1. orthorhombic Na$_2$GeO$_3$ [Cmc2$_1$]: DFT-HSE06 theoretical minimum direct band gap 5.13 eV, theoretical E$_g$ (with SOC) 4.90 eV
2. orthorhombic Ta$_2$ZnO$_6$: DFT-HSE06 ΔE$_f$ -2.65 eV/atom
3. Bi3AlS6 [P2_1/m, monoclinic]: r2SCAN+rVV10 ΔE$_f$ -0.59 eV/atom
4. orthorhombic Ni$_2$Sc$_7$Te$_2$ [Imm2]: r2SCAN+rVV10 mass per unit volume 4.87 g/cc, energy above the convex hull of competing phases 7 meV/atom, cohesion energy 4.73 eV/atom, electronic density of states at the Fermi level N(E$_F$) 0.74 per eV per atom
5. PdTiTe2 [P21/c]: r2SCAN+rVV10 cell volume per atom 24.9 Å3/atom
6. triclinic Pd$_4$Te$_3$Cl$_4$ [P$\bar{1}$]: HSE06+D3 total magnetic moment per atom 0.00 μB per atom
7. monoclinic Zr$_3$GeAs$_5$ [Pm]: DFT-r2SCAN ΔE$_f$ -0.92 eV/atom
8. rhombohedral AlGaAsP [R3m]: derived from a search for surface states (r2SCAN) (remark: may differ on a face or cut of like energy) fraction of the bulk semilocal band gap retained at the surface 81 %
9. orthorhombic Pd$_3$Ta$_2$Se$_8$ [Pbam], (110) face: HSE06, as a correction to r2SCAN+rVV10 HSE06 ionization potential 5.60 eV, depth of the HSE06 conduction band minimum below the vacuum level 4.46 eV
10. tetragonal Ga$_4$GeSb$_2$Te [I$\bar{4}$2m]: DFT-r2SCAN mass per unit volume 5.42 g/cc, energy above the convex hull of competing phases 5 meV/atom, cohesion energy 3.06 eV/atom
11. monoclinic YSrCl$_5$ [C2/c], (131) face: DFT-r2SCAN surface formation energy 0.24 J/m2
12. WFeB [Pnma], (210) surface: DFT-r2SCAN E$_{ad}$ of H using r²SCAN -0.901 eV
13. rhombohedral ordered Hg$_{0.2}$Cd$_{0.8}$Te [R3m]: DFT-r2SCAN cell volume per atom 35.2 Å3/atom
14. orthorhombic InCo$_2$Y$_6$ [Immm]: DFT-r2SCAN ΔE$_f$ -0.23 eV/atom
15. triclinic Sm$_7$Cs$_8$Ge$_8$SbSe$_{32}$ [P1]: HSEsol mass per unit volume 5.13 g/cc, energy above the convex hull of competing phases 3 meV/atom
16. Ti2Nb2C3N [R-3m]: DFT-r2SCAN mass per unit volume 6.52 g/cc, energy above the convex hull of competing phases 18 meV/atom, cohesion energy 7.29 eV/atom, electronic density of states at the Fermi level N(E$_F$) 0.34 per eV per atom